First-principles data

Task: estimate the BEEF-vdW result for Cd3HgSe8Sn4 (R3m).
Answer: volume 34.4 Å³/atom

Q: What does HSE06 give for the neutral Va_V defect (site 1 of 2) in HfN6Nb3V2 (P3m1) (simulation box of 48 atoms)?
A: The electronic DOS in a window of about ±0.4 eV centered on the Fermi energy is 0.252 states/eV per atom.

Q: What does PET-OMat-S (machine-learned potential) give for MoPt2 (110) (Immm) (9.0 Å slab)?
A: The surface energy γ is 1.86 J m-2.

Q: What does HSE06+D3 give for a nanosheet of ordered MoSe1.5Te0.5 (P2/m) (1-layer slab) (remark: doubtful)?
A: The electron affinity χ is 3.89 eV.